{"compound": "NaScO₂", "space_group": "#194", "method": "DFT-PBEsol", "theoretical smallest direct gap [eV]": 4.450}
{"compound": "Pb₅MgSe₆", "space_group": "#12", "method": "DFT-r2SCAN", "theoretical smallest direct gap [eV]": 1.230}